Simulation summary

| Crystal | Space group | System | expt. | Method | Remark | Result |
|---|---|---|---|---|---|---|
| SnGe<sub>5</sub>Te<sub>3</sub>Se<sub>3</sub> | - | 2D form | - | r2SCAN | - | hole effective mass m<sub>h</sub>* harmonically averaged over directions 0.336 m₀ |
| ordered W<sub>0.5</sub>Mo<sub>0.5</sub>Se<sub>0.5</sub>Te<sub>1.5</sub> | P3m1 | ε<sub>biax</sub> = +0.5% in the (0001) plane | - | rev-vdW-DF2 | - | hole effective mass m<sub>h</sub>* harmonically averaged over directions 1.416 m₀; E(ε) − E(0) 0.565 meV/atom; avg. in-plane stress (+ = tension) 0.814 GPa |
| Sb2Se2Te | - | sheet | - | revPBE+SOC | - | hole effective mass m<sub>h</sub>* harmonically averaged over directions 0.490 m₀ |
| BAl<sub>2</sub>P<sub>2</sub>As | Imm2 | - | - | PBE | - | hole effective mass m<sub>h</sub>* harmonically averaged over directions 0.273 m₀ |
| W4STe7 | Pm | - | - | rVV10 | - | hole effective mass m<sub>h</sub>* harmonically averaged over directions 1.561 m₀ |
| Y<sub>3</sub>Sc<sub>2</sub>InN<sub>6</sub> | P3m1 | - | - | LDA | - | hole effective mass m<sub>h</sub>* harmonically averaged over directions 0.422 m₀ |
| ordered Ge<sub>0.5</sub>Sn<sub>0.25</sub>Si<sub>0.25</sub>O<sub>2</sub> | Pm | ε<sub>biax</sub> = -0.5% in the (001) plane | - | PBEsol | - | hole effective mass m<sub>h</sub>* harmonically averaged over directions 1.378 m₀; E(ε) − E(0) 0.594 meV/atom; avg. in-plane stress (+ = tension) -1.777 GPa |
| MgCdZnS<sub>3</sub> | P3m1 | ε<sub>biax</sub> = +2.4% in the (0001) plane | - | PBEsol | - | hole effective mass m<sub>h</sub>* harmonically averaged over directions 0.468 m₀ |
| TiO<sub>2</sub> | Fm-3m | with the lattice vectors of ZrO<sub>2</sub> | unstrained TiO2 (anatase, I41/amd): hole mass 0.8 m_e (298 K) | PBEsol | - | hole effective mass m<sub>h</sub>* harmonically averaged over directions 0.563 m₀ |
| La<sub>3</sub>YO<sub>6</sub> | Pm | ε<sub>biax</sub> = -1% in the (001) plane | - | r2SCAN | doubtful | hole effective mass m<sub>h</sub>* harmonically averaged over directions 1.631 m₀ |
| ordered Cd<sub>0.5</sub>Mg<sub>0.5</sub>S<sub>0.5</sub>Se<sub>0.5</sub> | P3m1 | - | - | vdW-DF | - | hole effective mass m<sub>h</sub>* harmonically averaged over directions 0.434 m₀ |
| GaAlO<sub>3</sub> | R3 | - | - | PBEsol | doubtful | hole effective mass m<sub>h</sub>* harmonically averaged over directions 1.724 m₀ |
| ScPO4 | I-4 | - | - | PBEsol | doubtful | hole effective mass m<sub>h</sub>* harmonically averaged over directions 2.008 m₀ |
| ZnSnN<sub>2</sub> | R-3m | - | - | r2SCAN | doubtful | hole effective mass m<sub>h</sub>* harmonically averaged over directions 0.633 m₀ |
| ordered Ge<sub>0.5</sub>Si<sub>0.5</sub>O<sub>2</sub> | Cmmm | ε<sub>biax</sub> = +1% in the (001) plane | - | PBEsol | - | hole effective mass m<sub>h</sub>* harmonically averaged over directions 1.288 m₀; E(ε) − E(0) 1.993 meV/atom; avg. in-plane stress (+ = tension) 4.139 GPa |
| NaAg4Cl5 | C2/m | - | - | PBE | doubtful | hole effective mass m<sub>h</sub>* harmonically averaged over directions 1.047 m₀ |
| AuInCl<sub>4</sub> | C2/m | at p = 2 GPa | - | PBE+D3(BJ) | doubtful | hole effective mass m<sub>h</sub>* harmonically averaged over directions 2.654 m₀ |
| Cd2HgZnS4 | P3m1 | +1.6% biaxial strain in the (0001) plane, other dimensions held | - | r2SCAN | - | hole effective mass m<sub>h</sub>* harmonically averaged over directions 0.336 m₀; E(ε) − E(0) 4.544 meV/atom; avg. in-plane stress (+ = tension) 2.025 GPa |
| ordered Hg<sub>0.25</sub>Zn<sub>0.75</sub>S<sub>0.5</sub>Se<sub>0.5</sub> | Pmm2 | - | - | r2SCAN+D3(BJ) | - | hole effective mass m<sub>h</sub>* harmonically averaged over directions 0.294 m₀ |
| ordered Sr<sub>0.5</sub>Ca<sub>0.5</sub>TiO<sub>3</sub> | P4/mmm | with the lattice vectors of SrCaHf<sub>2</sub>O<sub>6</sub> | - | PBE | doubtful | hole effective mass m<sub>h</sub>* harmonically averaged over directions 1.304 m₀ |
| Zn3MoN4 | P21 | - | - | GLLB-SC | - | hole effective mass m<sub>h</sub>* harmonically averaged over directions 0.892 m₀ |
| ordered Sr<sub>0.5</sub>Ca<sub>0.5</sub>HfO<sub>3</sub> | I-42m | - | - | mBJ | - | hole effective mass m<sub>h</sub>* harmonically averaged over directions 1.181 m₀ |
| Y<sub>3</sub>Al<sub>5</sub>N<sub>8</sub> | Cm | - | - | PBEsol | - | hole effective mass m<sub>h</sub>* harmonically averaged over directions 1.937 m₀ |
| InGaO3 | R3c | +2% biaxial strain in the (10-10) plane | - | r2SCAN | doubtful | hole effective mass m<sub>h</sub>* harmonically averaged over directions 1.481 m₀ |